Calculated properties

With HSE06, we obtain for ScInO3 (space group P2/m) (remark: doubtful: it includes the strain energy of another functional's geometry) a formation energy per atom of -2.41 eV/atom. Calculations on Ca4SnSiO8 (space group No. 65) with PBEsol yield a formation energy per atom of -2.75 eV/atom. With r2SCAN, we obtain for Ga5N2PAs2 (space group No. 160) a formation energy per atom of -0.24 eV/atom. Calculations on HfTi3SiC2 (space group No. 63) with r2SCAN yield a formation energy per atom of -0.91 eV/atom. With HSE06, we obtain for Cr8Ni (space group No. 139) (remark: doubtful: it includes the strain energy of another functional's geometry) a formation energy per atom of 1.07 eV/atom. Calculations on ScFe2Ga4 (space group No. 139) with PBEsol yield a formation energy per atom of -0.35 eV/atom. With PET-OMat-S+D3(BJ) (machine-learned potential), we obtain for SnSSe (space group Ima2) a formation energy per atom of -0.31 eV/atom. With AM05, we obtain for RhIn2 (space group Fm-3m) a formation energy per atom of -0.28 eV/atom. With PBEsol, we obtain for InGa2NAsP (space group No. 6) (Pm-ordered, unlike-pair fraction 56%) a formation energy per atom of -0.21 eV/atom. Calculations on PtBi2SnO6 (space group R3) with PBEsol yield a formation energy per atom of -0.98 eV/atom. Calculations on La4Y4SnGe3O2 (space group No. 38) with MACE-MPA-0 (machine-learned potential) yield a formation energy per atom of -1.46 eV/atom. Calculations on BaAu3Si (space group No. 129) with PBEsol yield a formation energy per atom of -0.57 eV/atom.